[DFT-r2SCAN] brownmillerite (AlFeCa2O5), (211) slab: specific surface energy = 1.38 J m-2
[DFT-r2SCAN] Bi2Ra3O6 (I4/mmm, no. 139): theoretical electronic band gap = 0.93 eV
[DFT-r2SCAN] MnGe (P213, no. 198): mass per unit volume = 7.38 g/cc, energy above the lowest-energy combination of other phases = 88 meV atom⁻¹, cohesive energy per atom = 3.62 eV/atom, D(E_F) = 0.42 per eV per atom
[DFT-r2SCAN] BaYMn4P4 (P4/mmm): shear modulus μ = 42 GPa, tensile modulus = 103 GPa
[r²SCAN+rVV10] chalcopyrite ZnGeSb2, (116) slab: specific surface energy = 0.70 J m-2
[r²SCAN+U] MnV2O5 (Cmcm): shear modulus μ = 65 GPa, tensile modulus = 173 GPa
[DFT-HSE06] HfSbTe (C2/m, no. 12): volume per atom = 24.8 Å³ per atom
[the RPA on formation and cohesion (on r²SCAN's orbitals)] beta-Mo2HfO8: atomisation energy per atom within the random phase approximation (RPA) = 5.91 eV/atom, RPA formation energy = -2.40 eV/atom
[DFT-r2SCAN] PdMnSb6 (C2/m, no. 12): bulk modulus B_0 = 52 GPa
[r²SCAN+rVV10] AgBiP2S6 (P-1): shear modulus μ = 18 GPa, tensile modulus = 44 GPa
[DFT-r2SCAN] Cd2PtO4 (Pbam): shear modulus μ = 55 GPa, tensile modulus = 148 GPa
[DFT-r2SCAN] MnPrO4 (I41/amd, no. 141), (100) slab: specific surface energy = 0.55 J m-2
[DFT-r2SCAN] CaSn(BO3)2 (R-3), (11-26) surface: specific surface energy = 1.01 J m-2
[DFT-r2SCAN] Hf3ZnO (Cmcm), (001) surface: specific surface energy = 2.04 J m-2
[DFT-r2SCAN] ordered CuGaSe1.5S0.5 (C2, no. 5): bulk modulus B_0 = 73 GPa
[r²SCAN+rVV10] SbSiSe (C2/m, no. 12): bulk modulus B_0 = 23 GPa
[DFT-HSE06] Al2GeTe (I-42d, no. 122): theoretical smallest direct band-gap energy E_g,dir = 1.63 eV
[diffusion Monte Carlo on cohesion (with LDA's fixed nodes, against r²SCAN+rVV10)] fluorite CaF2: DMC correction to the cohesive energy = -0.17 eV/atom
[DFT-r2SCAN] MnCoN2 (R-3m, no. 166), (10-14) slab: specific surface energy = 0.90 J m-2
[PBEsol+DMFT at 600 K] Co2SiO4 (Pnma, no. 62): relative contribution of one type of magnetic ion to the states at the poorer band edge (DMFT) = 89 %, DMFT lasting moment m averaged over the Co sites = 2.89 Bohr magnetons
[G₀W₀@HSE06] Ti4FeMgO10 (Amm2, no. 38): smallest direct QP gap between same-spin bands from one-shot GW on HSE06 = 1.83 eV, CBM spin splitting ΔE_CBM (G₀W₀/HSE06) = 0.00 eV, G0W0 quasiparticle band gap with an HSE06 starting point = 1.82 eV, VBM spin splitting (G0W0, HSE06 starting point) = 0.00 eV
[r²SCAN+rVV10] MgAg2GeS4 (Pmn21, no. 31): theoretical electronic band gap = 1.52 eV
[r²SCAN+DMFT at 600 K with a fixed double counting] Tm4Mn4Sn7 (I4/mmm) (remark: 4f levels left out; 4f moments left out): percentage of magnetic-ion-derived states at the poorer edge of the DMFT gap E_g, reported as 0 if E_g is zero or set by a wide band = 0.00 %, DMFT lasting moment m averaged over the Mn sites = 3.22 Bohr magnetons
[DFT-r2SCAN] ordered Hf0.2Zr0.8N (I4/m, no. 87), (310) slab: electron work function = 2.15 eV
[derived from r²SCAN and from diffusion Monte Carlo on cohesion (with LDA's fixed nodes)] AlSiO3 (P-31m): volumetric cohesive energy E_coh/V calculated with diffusion QMC = 0.588 eV/Å³
[the RPA on formation and cohesion (on r²SCAN's orbitals)] SnZrF6 (P2/c, no. 13) (remark: from hcp Zr and white Sn): RPA formation energy = -3.29 eV/atom
[DFT-r2SCAN] GaCu7 (Fm-3m, no. 225): shear modulus μ = 55 GPa, tensile modulus = 147 GPa
[DFT-r2SCAN] RbGeI3 (Pm-3m): shear modulus μ = 12 GPa, tensile modulus = 31 GPa
[the RPA on the volume (on r²SCAN's orbitals)] SrAg8Ga4 (I4/mmm): RPA atomic volume = 18.98 Å³ per atom
[DFT-r2SCAN] Nb2TaB6 (P6/mmm, no. 191), (10-13) slab: electron work function = 4.35 eV
[r²SCAN+rVV10] Y2SiTe (R-3m, no. 166): volume per atom = 27.3 Å³ per atom
[DFT-r2SCAN] FeTa (R-3m, no. 166): mass per unit volume = 13.51 g/cc, energy above the lowest-energy combination of other phases = 1 meV atom⁻¹, cohesive energy per atom = 6.40 eV/atom, D(E_F) = 0.77 per eV per atom